Calculated properties

Compound & Symmetry & Case & Theory & Remark & Result \\
\hline
w-Al$_{0.67}$Sc$_{0.33}$N(0001) capacitor (Mo(110) electrodes, shorted, V = 0) & - & 8 cation planes thick, ordered alloy with zigzag chains of the rarer cation, bcc Mo strained to fit the film, abrupt single-domain model, with 1/3 N removed and 1/3 O added for each outermost cation at its top interface & RPBE on r2SCAN+rVV10 geometries & not checked against measurements; such voltages were far off in lab checks, mostly with the wrong sign & internal bias voltage at zero displacement field (top minus bottom electron barrier height) -0.24 V \\
NiCl$_2$ at Ni-terminated Ni$_2$Si(100) (δ phase, b < a < c axis convention) precovered by 7.6 CH$_3$ per nm² & - & 1.05 nm² cell & rev-vdW-DF2 & the search may have missed a lower arrangement of the layer & net adsorbate charge (Bader partitioning of the electron density) -0.77 e; adsorption-induced work function shift Δφ 0.48 eV; upper end of the adsorbate's harmonic vibrational spectrum 340 cm^-1 \\
P* on Si-terminated Mo$_3$Si(110) & - & 1.5 P atoms/nm², most stable site & rev-vdW-DF2 & - & lowest of the three P normal-mode frequencies in a rigid host 85 cm^-1; second lowest of the three P normal-mode frequencies in a rigid host 188 cm^-1; largest of the three phosphorus vibration frequencies in the rigid-lattice approximation 316 cm^-1 \\
reaction IrCp(CO)2* → Ir(CO)2* + (Cp)* on Ir(111) precovered with 5.0 O per nm² & - & 1.61 nm² cell & harmonic transition-state theory on RPBE//rev-vdW-DF2 & DFT didn't follow the whole path; may be too fast, as any rise to the separated fragments isn't counted & log10 γ (reaction probability per gas-phase collision with the surface, no blocking by the layer, 300 °C) -6.5 \\
a free-standing (101) film of 5 cation layers cut from tetragonal (P42/nmc) HfO2 & - & indexed on a 3.6 × 3.6 × 5.2 Å cell, with 5 H2O taken up on each face per 45 Å² cell & r2SCAN+rVV10 & the same calculation in HSE06 missed its lab check; it may have no barrier to the lower form; some molecules are loosely bound and turn easily; sensitive to the arrangement of H; only metastable; the k-mesh can miss a band edge & depth of the bulk valence band maximum below the average of the two surface vacuum levels 5.62 eV \\
substitutional Co on the Al site at the Al$_3$Sc(111)/Ru(0001) coincidence interface & - & substituting on the most compressed Al site, one solute atom per 0.87 nm², matched at 3:13 surface cells, rotated by 16.1°, Ru strained by 2.7% and 2.7% & r2SCAN meta-GGA & not checked against measurements; an idealized interface, with no sites tried inside the Ru & impurity segregation energy with respect to a substitutional lattice site in bulk Al$_3$Sc (negative if bound) 0.31 eV \\
[TiO(C$_6$H$_5$O)(OH)$_3$]2- (solvent: water) & - & distorted square pyramidal, singlet, ligand bound by 1 phenolic O; ligand, in any protonation state: phenolate & ωB97M-V/SMD//B3LYP-D4 with no outer waters & - & Wiberg bond order between Ti and the ligand's phenolic O 0.47; Wiberg bond order between Ti and the oxo ligand 1.64; minimum Ti–OH Wiberg bond order 0.61; max Wiberg BO for Ti–hydroxo bonds 0.62 \\
amorphous In-Ga-Zn oxide (In:Ga:Zn = 2:1:3) & - & O atom (bonded to 1 In and 2 Zn; 3.87 Å from the defect) at an O vacancy holding one H (charge +1; as H on metal; the missing O was bonded to 3 In; nearest metals In at 2.1 Å, In at 2.2 Å, In at 2.6 Å, Ga at 2.7 Å and Ga at 3.2 Å) & r2SCAN meta-GGA & such values missed their lab check; a learned potential made the glass & ¹⁷O quadrupolar coupling constant C_Q 3.78 MHz; asymmetry parameter η of the electric field gradient tensor 0.80 \\
α-Al$_2$O$_3$ & - & Y$_\text{Al}$–H$_\text{i}$ pair, charge -1, atom: Al with 1 H at 1.59 Å and 6 O at 1.91 to 2.10 Å, 1.6 Å from the defect & PBEsol ΔSCF on r2SCAN geometries & such values missed their lab check, which had only other elements & Al 2p core-level binding energy shift from the defect-free crystal -0.55 eV \\
a single W adatom on Ti(0001) under 3% of biaxial tension & - & - & transition-state theory on PBEsol & not checked against measurements; functionals disagree on its spin; the prefactor is assumed, and may be tenfold off & per-path rate constant for adatom exchange with a surface atom at 25 °C 1.5e+09 s⁻¹; per-path rate constant for adatom exchange with a surface atom at 100 °C 1e+10 s⁻¹; per-path rate constant for adatom exchange with a surface atom at 250 °C 9.5e+10 s⁻¹; per-path rate constant for adatom exchange with a surface atom at 400 °C 3.5e+11 s⁻¹ \\
HfC & Fm-3m & Mo$_\text{Hf}$ center, rich limits set by the pure elements or spontaneous vacancies, ignoring other compounds & RPBE on r2SCAN geometries & not checked against measurements & Mo impurity formation energy in the Hf-rich limit, referenced to bulk Mo 1.24 eV; Mo impurity formation energy in the C-rich limit, referenced to bulk Mo 0.12 eV \\
GaN & - & Ca$_\text{Ga}$–V$_\text{Ga}$ pair, net spin 1 μB at charge +1 and 0 μB at charge 0 & DD-r2SCAN & the same atoms are lower as another defect; such values missed their lab check & E$_{em}$ for electron capture at q = +1 (vertical, if radiative) 1.75 eV; vertical absorption energy for exciting an electron from the defect at charge 0 to the conduction band 3.09 eV; vertical luminescence energy for valence-band hole capture, initial defect charge 0 0.60 eV; vertical optical transition energy for hole ionization at q = +1 1.94 eV \\
Si–Si bond breaking by F⁻ attack on SiH$_2$(SiH$_3$)-SiH$_3$ in water (cluster model for Si) & - & 4 further explicit waters, etchant at 1 mol/L, associative path & LC-ωPBE-D3(BJ)/SMD//B3LYP-D4 & this method missed its lab check & complexation free energy at 25 °C (reactant complex minus separated reactants) 32.1 kJ mol⁻¹; G(TS1) − G(separated reactants) for Si–F formation at 25 °C 70.0 kJ mol⁻¹; Gibbs energy change from the separated reactants to the first intermediate (adduct) at 25 °C 58.8 kJ mol⁻¹; Gibbs energy of the second transition state relative to the separated reactants (Si-O forms and Si-Si breaks, 25 °C) 122.0 kJ/mol; relative Gibbs energy ΔG of INT2 (bond cleaved, incoming group bound to the central atom, 25 °C, separated reactants as zero) 110.3 kJ mol⁻¹; Gibbs free energy of TS3 (2 H transfers) relative to the separated reactants at 25 °C 119.7 kJ mol⁻¹ \\
interstitial hydrogen near the interface between Al$_2$O$_3$ and Si(001) & - & 3.7 Å into the Si from interface 1, the upper (001) face of Si against Al2O3, bonded to 2 Si at charge +1, bonded to 1 Si at charge -1 & HSE06 hybrid DFT & one site in one model; this method missed its lab check & (0/-1) charge transition level above the Si VBM 0.81 eV; (0/-1) charge transition level below the CBM of Si 0.32 eV; 0/-1 trap level above the valence band edge of amorphous Al$_2$O$_3$ 3.01 eV; depth of the (0/-1) defect level below the conduction band edge of amorphous Al$_2$O$_3$ 2.43 eV \\
non-crystalline In–Ga–Zn oxide with [In]:[Ga]:[Zn] = 1:1:2 & - & O atom (bonded to 1 Ga and 2 Zn at 1.81 to 1.94 Å), defect-free, quenched sample 7 & HSE06 on r2SCAN geometries & such values missed their lab check; a learned potential made the glass & ¹⁷O quadrupolar coupling constant C_Q 5.01 MHz \\
gas-phase reaction SnH$_2$(CH$_3$)$_2$ + H$_2$ → SnH$_3$(CH$_3$) + CH$_4$ & - & - & ωB97X-D3(BJ) & - & Sn-H bond length in the first product (bond formed by the reaction) 1.71 Å; Sn–H Mayer bond order in the first product (new bond) 0.95; Hirshfeld charge of Sn in the first product 0.39 e; length of the newly formed H–C bond in the second product 1.10 Å; H–C Mayer bond order in the second product (new bond) 1.00 \\
clean monoclinic ZrO$_2$(001) surface & - & etch step *ZrF + HF(g) → *ZrF-F + H (on 1 O), where F is shared with Zr (HF splitting its H-F bond; once the site has reacted with 1 HF), 1.07 nm² cell & HSE06-D3(BJ)//r2SCAN+rVV10 & not checked against measurements; the surface is metastable, as it has a lower form & ΔE$_{ads}$ prior to reaction (< 0 when bound) -0.70 eV; product energy relative to the separated reactants -2.46 eV \\
the gas-phase protolysis MoCl3F3 + HCl → MoCl4F2 + HF & - & - & r2SCAN-D4//ωB97X-D3(BJ) & the same calculation in ωB97M-V missed its lab check on transition metals' reaction enthalpies & Δ$_r$H(298 K) 24.2 kJ mol⁻¹ \\
AlN (1 1 0) & F-43m & 18.5 Å slab, relaxed in the 1×1 cell, cut between atomic planes 1.54 Å apart, with Al and N outermost on both sides, for the Al atom 0.18 Å below the outermost atom & r2SCAN meta-GGA & - & outward displacement from the ideal bulk position -0.19 Å; lateral atomic relaxation from the bulk-truncated position 0.19 Å; net Bader charge 2.35 e; nearest Al–N separation 1.779 Å \\
hexagonal BN & - & Be$_\text{B}$–Be$_\text{B}$ pair, at the measured lattice, charge +1, spin 3/2, about C1 symmetry, nucleus: N with 1 B at 1.43 Å and 2 Be at 1.58 to 1.62 Å, with the most spin & HSE06 hybrid DFT & - & ¹⁴N principal hyperfine coupling constant (smallest in magnitude) -2.85 MHz; principal component of A(¹⁴N) with the second-largest magnitude -4.35 MHz; ¹⁴N hyperfine A-tensor eigenvalue with the largest absolute value 31.1 MHz; core polarisation term of the ¹⁴N isotropic HFCC -12.3 MHz \\
IrSi & Pnma & vacancy-mediated migration of zinc, on Si's site, paired with a vacancy of Si, axes b < a < c & PBEsol on r2SCAN geometries & not checked against measurements & solute–vacancy binding enthalpy at 0 K (positive when the pair is bound) 0.13 eV \\
N-decorated Σ5 (310)[001] symmetric tilt grain boundary in bcc W & - & interstitial, 6.3 solute atoms per nm² & LAK + Landauer transport & the same calculation in r2SCAN missed its lab check on pure metals' clean boundaries; the solute changed the boundary's structure; may not be converged & added area-specific resistance vs. the undoped boundary 0.46 fΩ m²; resistance-area product 1.74 fΩ m²; mean probability of electron backscattering at the interface 57.1 %; Landauer conductance divided by cross-sectional area 0.3281 ×10¹⁵ S/m² \\
dissociation of adsorbed SiHCl$_3$ into SiCl$_3$* and H* on the Ru/Si-terminated (110) surface of CsCl-type RuSi at a Cl precoverage of 7.2 nm⁻² & - & 0.97 nm² cell & rev-vdW-DF2 & this method missed its lab check on clean surfaces' barriers; the layer rearranges into a higher form than its reference, and a lower one may exist; a lower path may have been missed; DFT didn't follow the whole path & forward activation barrier from the adsorbed reactant 0.98 eV; transition-state energy referenced to the vapour-phase reactant 0.60 eV \\
aqueous cleavage of the Si-Si bond of SiH2(NH2)-SiH3 (a cluster model of silicon-rich nitride) by F⁻ & - & 3 further explicit waters, etchant at 1 mol/L, associative path & ωB97M-V/C-PCM//B3LYP-D4 & this method missed its lab check & free energy of adduct intermediate IM3 with respect to the isolated reactants at 25 °C 16.3 kJ mol⁻¹; Gibbs energy of the fourth transition state relative to the separated reactants (Si-Si breaks, 25 °C) 35.1 kJ/mol; fourth-intermediate Gibbs energy measured from the separated reactants, with the bond broken and a new group on the center, 25 °C -6.7 kJ mol⁻¹; relative Gibbs energy of TS5 (H transfer, 25 °C, separated reactants = 0) 5.9 kJ mol⁻¹; relative Gibbs energy of the post-reaction complex (25 °C, separated reactants as zero) -79.6 kJ mol⁻¹ \\
α-cristobalite SiO2(101) with 4.9 NH2 per nm² & - & O atom (bonded to N of the surface) of reacted O3 (split into H2NO (with NH2 from the slab, with no bond to the surface) and O2 (on Si)), coverage 0.61 per nm² & r2SCAN ΔSCF on r2SCAN+rVV10 geometries & its lab check passed, but had no case like this; one of several forms of this termination; the surface is metastable, as it has a lower form; other products may be lower & initial-state O 1s chemical shift referenced to the substrate signal 2.27 eV \\
reaction SiH2I2* → SiH2I* + I* on Si-terminated MnP-type RhSi(011) (axes b < a < c) precovered with 8.2 I per nm² & - & 1.58 nm² cell & optB88-vdW//rev-vdW-DF2 & not checked against measurements; the layer rearranges into a higher form than its reference, and a lower one may exist; an adsorbed state may be short-lived & reaction energy relative to isolated adsorbed species, without coadsorbate interactions 1.88 eV \\
vacuum-separated HfO$_2$ (-111) slab containing 6 cation layers and constructed from the monoclinic structure (space group P21/c) & - & with 2 H2O taken up on each face, doped with 1 La for Hf and 1 interstitial H per 44 Å² cell, dopants in the middle layers & LDA on r2SCAN+rVV10 geometries & not checked against measurements; sensitive to the arrangement of H & vacuum-level step change abs(ΔE$_{vac}$(doped) − ΔE$_{vac}$(undoped)) 0.61 eV \\
RhAl & Pm-3m & vacancy-mediated migration of calcium, on Al's site, paired with a vacancy of Al & PBEsol on r2SCAN geometries & not checked against measurements & solute–vacancy binding enthalpy at 0 K (positive when the pair is bound) -0.06 eV \\
β-Si3N4 & P63/m & Ag on Si's site, charge -2, spin 1/2, about Cs symmetry, nucleus: N with 3 Si at 1.72 to 1.75 Å, 4.58 Å from the atom with the most spin & PBEsol on HSE06 geometries & - & isotropic hyperfine parameter A$_{iso}$ of ¹⁴N 5.26 MHz; dipolar hyperfine coupling T of ¹⁴N (A∥ = A$_{iso}$ + 2T) 1.79 MHz; ¹⁴N nuclear quadrupole coupling constant -2.04 MHz; net spin within the atom's Voronoi cell 0.034 electrons \\
amorphous In-Ga-O with In:Ga = 1:2 & - & O atom (bonded to 1 In and 2 Ga; 3.66 Å from the defect) at interstitial H (charge +1; as a hydroxyl; nearest metals Ga at 2.3 Å, In at 2.6 Å, In at 2.6 Å, Ga at 2.7 Å and Ga at 2.7 Å) & r2SCAN meta-GGA & not checked against measurements; a learned potential made the glass; without the cell's charged background, about 0.2 eV higher per unit of positive charge; with the core hole its sign may differ & O 1s binding energy shift in the initial-state approximation, relative to the O mean in the pristine film 0.14 eV; initial-state O 1s core-level binding energy shift relative to the same atom in the defect-free structure -0.01 eV \\
gaseous Zn(NCO)2 & - & name: bis(isocyanato)zinc & binary-encounter-Bethe (BEB) theory on G0W0 levels//ωB97X-D3(BJ) & not checked against measurements & electron-impact TICS at 100 eV 11.7 Å²; electron-impact TICS at 200 eV 10.4 Å²; electron-impact TICS at 500 eV 6.80 Å²; electron-impact TICS at 1000 eV 4.35 Å² \\
initially bare TiN(100), then modified (N replaced by 3 Cl: 2.8 per nm²) & - & recoil ejection of TiCl2 from the surface, kick along the outward normal to the group TiCl2 as a whole with ligands that it shared with its neighbours, which has 3 Ti-N and 5 Cl-Ti bonds to the surface and whose Ti lies 2.69 Å below the highest atom, 0.71 nm² cell at 0 K, one trajectory after a recoil of 11.29 eV & r2SCAN molecular dynamics & - & restoring force on the TiCl$_2$ group at t = 376.16 fs 0.04 eV/Å \\